Computed values

| Formula | Space group | Case | Method | DOS near EF (about ±0.2 eV) [states/eV per atom] | Strain-induced change in total energy [meV/atom] | Mean biaxial stress (tension positive) [GPa] |
|---|---|---|---|---|---|---|
| tetragonal LaTiPt2Zn | I-4m2, tetragonal | +2.25% (100) biaxial strain | r²SCAN | 0.924 | 3.701 | 1.696 |